DFT results

## SiHCl* → SiCl* + H* on Rh(100)
rev-vdW-DF2 results
remark: not checked against measurements
energy of reaction with all species adsorbed separately: -1.23 eV

## mono-Cl-terminated Si(100)-(2×1) (one Cl bonded to each dimer atom), etch step Cl(g) → Cl (on its neighbour Si), with the surface's C-Si (the named bond) parted (the first reaction of Cl• near the C-Si dimer bond of (*Si)2(*SiCl)CCl; C in place of the reacting Si atom), surface unit cell of 1.18 nm²
HSE06-D3(BJ)//r2SCAN+rVV10 with a ωB97M-V cluster correction results
remark: not checked against measurements; its electronic state is in doubt; without the halogen atom's spin-orbit coupling
E(product) − E(separated reactants): -2.22 eV

## CH₃CH₂I(ads) → CH₃CHI(ads) + H(ads) on Ir(111) at an I precoverage of 4.8 nm⁻², 1.03 nm² surface supercell
optB88-vdW//rev-vdW-DF2 results
remark: not checked against measurements; an adsorbed state may be short-lived
energy of reaction with all species adsorbed separately: 0.19 eV

## C₂H₂* → 2 CH* step on the Al/Co-terminated CoAl(110) surface at a precoverage of 4.4 CO per nm², 0.91 nm² surface supercell
rev-vdW-DF2 results
remark: not checked against measurements
energy of reaction with all species adsorbed separately: 0.70 eV

## reaction C2H6* → 2 CH3* on Al-terminated D023-ZrAl3(110)
r2SCAN+rVV10//rev-vdW-DF2 results
remark: not checked against measurements
energy of reaction with all species adsorbed separately: 0.03 eV

## reaction Ru(C6H6)* → Ru(cyclo[CCHCHCHCHCH])* + H* on Al/Ru-terminated RuAl(110)
optB88-vdW//rev-vdW-DF2 results
remark: this method puts whole depositions too far uphill; an adsorbate's ring lies on the surface, and has nearly left its metal
energy of reaction with all species adsorbed separately: -0.17 eV

## reaction cyclo[C(CH3)CH2CH2CHCH]* → MeCpH* + H* on Si-terminated ZrSi2(021) (axes c < a < b), MeCpH: 1-methylcyclopentadiene
optB88-vdW//rev-vdW-DF2 results
remark: not checked against measurements
energy of reaction with all species adsorbed separately: -0.05 eV

## amorphous La2Si2O7, reaction Si-O + HBr → Si-Br + H-O of one molecule with one Si-O bond, at one 1.61 Å bond picked for a low transition state, with the attacked Si bonded to 4 O, and the leaving O to 1 Si and 2 La at angles of 97° and 113° to the bond
r2SCAN+rVV10 results
remark: this method missed its lab check on reaction energies; a learned potential made the glass; other bonds change too; the search is unsure in glasses with a metal; the molecule splits at another bond first; the attacked bond doesn't fully break
ΔEr with respect to the isolated gas molecule and the empty glass host (exothermic if < 0): 0.21 eV

## reaction Ta((CH3)3CN)(N(CH3)2)2(NH2)* → Ta((CH3)3CN)(HN(CH3)2)(N(CH3)2)(NH)* on N-terminated ε-TaN(10-11)
optB88-vdW//rev-vdW-DF2 results
remark: this method puts whole depositions too far uphill
energy of reaction with all species adsorbed separately: 0.09 eV

## NH₂/H-terminated AlN(101̄0) (one NH₂ per surface Al, one H per surface N), reaction N-H* + N-Al(NH2)2* → (N)2Al(NH2)* + NH3 (condensation; following N-H* + AlMe3 → N-AlMe2* + CH4 and then N-AlMe2* + NH3 → N-AlMe(NH2)* + CH4 and then N-AlMe(NH2)* + NH3 → N-Al(NH2)2* + CH4; the grafted Al is bonded to one N and one NH2 of the surface), 0.93 nm² surface cell
RPBE//r2SCAN+rVV10 results
remark: not checked against measurements
ΔEr (to separated products, best site found): 0.86 eV

## AlHF* → AlH* + F* on Pt(111)
rev-vdW-DF2 results
remark: this method puts whole depositions too far uphill
energy of reaction with all species adsorbed separately: 1.40 eV

## ZrF₄(100) in the β phase, ligand transfer F* + Al(C2H5)3 → C2H5* + AlF(C2H5)2, which hands C2H5 to a top Zr atom (originally bonded to 6 F), surface unit cell of 1.54 nm²
r2SCAN+rVV10 results
remark: not checked against measurements; the product has a lower form
reaction energy at infinite separation of both reactants and products: 0.59 eV
energy change on desorption of the gaseous product: 2.52 eV